DFT results

r2SCAN run on Ca3In8Mg3 (C2/m), neutral interstitial O (O_i), 28-atom supercell, referenced to the pure elements finished: ΔE_f = -4.86 eV
r2SCAN run on Ba4Cu3O6Se (Im-3m), neutral Se-on-Cu antisite, 28-atom cell, from the pure elements finished: ΔE_f = 1.07 eV
AM05 run on MoV11 (Immm), neutral vanadium-site vacancy (v_V) (site 4 of 5), 24-site supercell, μ_Mo at the Mo-rich limit (remark: doubtful: it includes the strain energy of another functional's geometry) finished: ΔE_f = 3.23 eV
r2SCAN+D3(BJ) run on Hf2Se6Sn (C2/m), neutral Se-site vacancy (V_Se) (next to 3 Hf), 27-atom supercell, referenced to the pure elements finished: ΔE_f = 2.92 eV
r2SCAN run on Bi2InSr (P4/mmm), neutral interstitial O (O_i), 32-atom supercell, referenced to the pure elements finished: ΔE_f = -2.25 eV
MS0 run on Hf3N8TiZr3 (R-3m), neutral N-site vacancy (V_N) (6-fold site), 60-atom supercell, referenced to the pure elements (remark: doubtful: it includes the strain energy of another functional's geometry) finished: ΔE_f = 4.02 eV
PBEsol run on Al6As5GaP2 (R3m), neutral As-site vacancy (V_As) (site 3 of 5), 42-atom supercell, referenced to the pure elements finished: ΔE_f = 3.76 eV
r2SCAN run on Si3Ge2Sn (I-4m2), neutral Si vacancy (next to 2 Ge and 2 Si), 30-atom cell, from the pure elements (remark: doubtful: a label or description may not fit the structure that was computed) finished: ΔE_f = 1.17 eV